Calculated properties

PBEsol on HSE06 geometries run on InGaZnO4 [P2/m, no. 10], antimony replacing gallium (Sb_Ga), Ga and Zn ordered in rows, charge +1, spin 1/2, about Cs symmetry, nucleus: O with 1 Ga at 1.91 Å, 2 Zn at 2.06 Å and 1 Sb at 2.15 Å, 2.15 Å from the atom with the most spin (remark: this charge is never the stable one) finished: isotropic ¹⁷O hyperfine coupling a = -65.7 MHz, axial ¹⁷O hyperfine coupling b (A∥ = a + 2b) = -9.29 MHz, quadrupole coupling eQVzz/h of ¹⁷O = -2.30 MHz, net spin on the atom (in its Voronoi cell) = 0.067 electrons
r2SCAN run on Sigma 17 (223)[1-10] symmetrical tilt GB in germanium with the diamond structure (remark: not checked against measurements; a lower structure may exist; may depend on the cell's size) finished: work of separation to the crystal's plain, relaxed faces = 1.91 J/m²
r²SCAN+rVV10 run on amorphous HfO2 with a starting OH coverage of 6.7 nm⁻² and an adsorbed HCl loading of 1.7 nm⁻², removal of one surface atom as H2O(g), lateral cell area of 1.20 nm² (remark: not checked against measurements; an upper bound; one patch of a glass that a learned potential made) finished: removal energy (at the easiest site found, with any ligands taken from the surface) = 1.24 eV
r²SCAN-D4//ωB97X-D3(BJ) run on dissociative ionization of gaseous C2F5COF by electron impact to give rearranged CF2CF2CFO⁺, neutral F and 2 outgoing electrons, parent molecule: pentafluoropropionyl fluoride finished: thermochemical threshold energy at 0 K = 14.04 eV
ωB97M-V//r²SCAN+rVV10 run on Si(100)-(2×1) passivated with one H per dimer atom (two per dimer), etch step (*Si)2(*SiH)GeF + HF(g) + H2O(g) → (*Si)(*SiH)GeF2 + *SiH + H2O(g) (HF breaking the Ge-Si back bond, with H2O as the proton's relay; Ge in place of the reacting Si atom), lateral cell area of 1.18 nm² (remark: not checked against measurements) finished: co-adsorption energy of both molecules before reaction (negative if bound) = -1.00 eV, reaction energy (from the separated reactants to the separated products) = -0.04 eV, reaction energy (from the separated reactants to the adsorbed products, before desorption) = -0.53 eV, desorption energy of the gaseous product = 0.49 eV
DD-PBE0 on HSE06 geometries run on 4H-SiC [P63mc, no. 186], nitrogen replacing carbon next to a silicon vacancy defect (N_C–Vac_Si), 4H polytype, charge 0, spin 3/2, on the hexagonal site of C and the quasi-cubic site of Si, about Cs symmetry, nucleus: Si with 4 C at 1.84 to 1.89 Å, 1.84 Å from the atom with the most spin, mean of 3 alike (remark: a state with opposed spins is lower; not HSE06's ground state) finished: net spin on the atom (in its Voronoi cell) = 0.011 electrons
HSE06 run on interstitial H near the SiO2/Si(110) interface, depth 2.2 Å in Si (interface 1), bonded to 2 Si in charge state +1 and to 1 Si in charge state -1 (remark: one site in one model; this method missed its lab check) finished: isotropic Si-29 hyperfine coupling of the atom with the most spin (charge state 0) = -116.7 MHz
PBEsol run on Ga-doped polar orthorhombic Hf0.5Zr0.5O2 (Pca2₁) with Ga on 6.25% of cation sites and charge-compensating vacancies on 1.56% of O sites, σ = 0, Hf15Zr15Ga2O63 SQS (one configuration), monodomain, direction 1 = longest axis, direction 3 = +P defined from the fluorite structure (remark: not checked against measurements) finished: elastic constant C11 = 328 GPa, elastic constant C22 = 375 GPa, elastic constant C33 = 380 GPa, elastic constant C23 = 129 GPa, elastic constant C13 = 104 GPa, elastic constant C12 = 132 GPa
r²SCAN-D4//ωB97X-D3(BJ) run on splitting of a free HfF(NH2) molecule into neutral Hf(NH2) and F fragments (remark: not checked against measurements; the spin-orbit correction may lower a closed shell slightly too much) finished: bond dissociation energy at 0 K = 6.93 eV
harmonic transition-state theory on optB88-vdW//rev-vdW-DF2 run on CCN* → C2* + N* on Rh(211) (remark: the same calculation in rev-vdW-DF2 missed its lab check on barriers) finished: log10 of the forward rate constant in s⁻¹ (200 °C) = -4.2, log10 of the forward rate constant in s⁻¹ (300 °C) = -1.2, log10 of the forward rate constant in s⁻¹ (400 °C) = 0.9, log10 of the backward rate constant in s⁻¹ (300 °C, per site at unit coverages) = -5.5
rev-vdW-DF2 run on CCHCHCO adsorbed on the Ir(211) surface (remark: this method missed its lab check) finished: formation energy (against CH4(g), H2O(g) and H2(g)) = 3.66 eV
LAK on r²SCAN geometries run on Si3Ge:P (host space group P-4m2, [P] = 3.8×10²⁰ cm⁻³, 3.12% of Ge sites), ordered alloy, neutral dopants in a periodic supercell, undoped r2SCAN lattice parameters, without SOC (remark: the same calculation in HSE06 missed its lab check) finished: calculated change in the band gap on doping (between the host-like band edges) = -0.042 eV
ωB97M-V//ωB97X-D3(BJ) run on gaseous OsMe, name: methylosmium (remark: not checked against measurements; a ground state's spin is unsure) finished: adiabatic electron affinity = 0.94 eV, anion vertical detachment energy = 0.97 eV
ωB97M-V//PBE0-D3(BJ) in PySCF run on the gas-phase reaction CH3CH2CH2N(CH3)CH3 → CH3CH2CH2 + N(CH3)2 (remark: not checked against measurements) finished: reaction enthalpy at 298 K = 326.0 kJ/mol
r2SCAN run on amorphous In-Ga-Zn oxide (In:Ga:Zn = 2:3:1), O atom (bonded to 2 Ga; 1.75 Å from the defect) at interstitial H (charge -1; as a hydroxyl; nearest metals Zn at 2.5 Å, Ga at 2.5 Å, Ga at 2.6 Å, Ga at 2.8 Å and Ga at 3.2 Å) (remark: not checked against measurements; a learned potential made the glass; metals trap two of the electrons, and in HSE06 such forms are almost never as stable as charge +1; without the cell's charged background, about 0.2 eV higher per unit of positive charge; with the core hole its sign may differ) finished: initial-state O 1s binding-energy shift (relative to its element's mean in the defect-free film) = -0.62 eV, initial-state O 1s binding-energy shift (relative to the same atom without the defect) = 0.09 eV
LAK on r²SCAN geometries run on InGaZnO4 (R3m) containing 1.4×10²¹ cm⁻³ of Si_Ga defects (11.1% of Ga sites), crystalline, Ga and Zn in distinct layers, ordered neutral dopants, lattice constants fixed at pristine r2SCAN values, SOC neglected (remark: not checked against measurements) finished: dopant scattering potential for electrons (rms matrix element times cell volume, between states 0.73 Å⁻¹ apart and 1.51 eV from the band edge) = 18 eV Å³
transition-state theory on RPBE//r²SCAN+rVV10 run on amorphous Si2N2O surface bearing 1.7 NH2 groups, 3.4 OH groups and 3.4 NH groups per square nanometer, etch step (*NH)(*O)SiF2 + HF(g) + H2O(g) → (*O)SiF3···*NH2 + H2O(g) (HF adding across the Si-N back bond, with H2O as the proton's relay; once the site has reacted with 1 HF), reactant geometry at the Si center: r(Si-F) = 1.58, 1.60 Å, r(Si-O) = 1.62 Å, r(Si-N) = 1.68 Å, in-plane cell area 1.18 nm² (remark: r2SCAN+rVV10 missed its lab check on barriers; a lower path may exist; its edge-sharing tetrahedra may be unusually reactive; one patch of a glass that a learned potential made; one site of one small amorphous model; the surface is metastable, as it has a lower form) finished: log10 of the rate constant of crossing the barrier in s⁻¹ (from the adsorbed state, 25 °C) = -12.7, log10 of the rate constant of crossing the barrier in s⁻¹ (from the adsorbed state, 250 °C) = -2.3, log10 of the rate constant of crossing the barrier in s⁻¹ (from the adsorbed state, 600 °C) = 3.2
PBE0-D3(BJ) on r²SCAN+rVV10 geometries run on low-density amorphous form of SiO2, one triplet O2 molecule (remark: not checked against measurements; the glass is a bond-switching model; the search can miss sites where the gas takes an electron or reacts) finished: solution energy at the lowest site (from the free gas, negative if bound, median over 5 cells) = -0.21 eV
HISS run on wurtzite AlN [P63mc, no. 186], yttrium replacing aluminum next to an aluminum vacancy defect (Y_Al–Vac_Al), total magnetic moment 1 μB for q = -2 and 0 μB for q = -3, metastable configuration at q = -2 (remark: such values missed their lab check) finished: vertical emission energy if radiative (electron capture at charge -2) = 2.47 eV, vertical photoionization energy (electron release from charge -3) = 4.37 eV, vertical emission energy if radiative (hole capture at charge -3) = 2.25 eV, vertical photoionization energy (hole release from charge -2) = 4.14 eV
r²SCAN ΔSCF on r²SCAN+rVV10 geometries run on gaseous bis(N,N'-diisopropylacetamidinato)magnesium (Mg(iPr-amd)2), C atom (bonded to 3 H and C; C-C 1.52 Å; one of 8 alike), free molecule (remark: its lab check passed, but lacked some of these elements) finished: core-level C 1s binding energy (from the vacuum level, calibrated to one measured line) = 289.97 eV, core-level C 1s binding-energy shift (relative to C bonded to 4 H in gaseous CH4) = -0.87 eV, initial-state part of the C 1s shift (relative to C bonded to 4 H in gaseous CH4) = 0.00 eV, final-state (screening) part of the C 1s shift (relative to C bonded to 4 H in gaseous CH4) = -0.87 eV
r2SCAN run on Sn on the Cu site at the (101)[010] symmetric tilt grain boundary in θ-CuAl2, solute on the Cu site 2.0 Å away from the interface plane, boundary area of 0.92 nm² per solute atom (remark: not checked against measurements; a lower structure of the clean boundary exists) finished: segregation energy from a substitutional site in bulk CuAl2 (negative if bound) = -0.28 eV
r²SCAN+rVV10 with PBEsol's Born charges and ε∞ run on Zr-alloyed SrTiO3 perovskite with 7 Zr on the Ti sublattice per 8 formula units, single quasirandom supercell, lattice fixed at its zero-stress parameters, P-1 phase, a ≤ b ≤ c in pseudocubic notation, single-domain state at 0 K (remark: not checked against measurements; omits the quantum motion that keeps real SrTiO3 non-polar) finished: permittivity between fields of ±1 MV/cm (along b) = 60.1, polarization induced by 1 MV/cm (along b) = 5.24 μC/cm², energy density stored at 1 MV/cm (along b) = 2.45 J/cm³
B3LYP-D4/C-PCM run on the intermediate in the aqueous oxidation of the Si-C bond of SiF3-CH3 (a cluster model of a low-k organosilicate) by HO2⁻, 3 further explicit waters, etchant at 1 mol/L, multistep oxidation; at this point: adduct finished: Si-C distance (bond to the leaving group) = 1.866 Å, Si-O distance (new bond) = 1.737 Å, angle between the new bond and the bond to the leaving group = 121 degrees
rev-vdW-DF2//r²SCAN+rVV10 run on rearranged form of fluorinated wurtzite ZnO(10-10), with F, after replacing 1.5 O per nm² by 2 F each, reaction O(surface) + 2 HF(g) → 2 F(surface) + H2O(g), 1.34 nm² cell (remark: not checked against measurements; a rebuilt layer, which a real surface needn't reach) finished: mean reaction energy (from zero up to this coverage) = -1.28 eV, mean reaction energy (from 0.7 per nm² up to this coverage) = -1.34 eV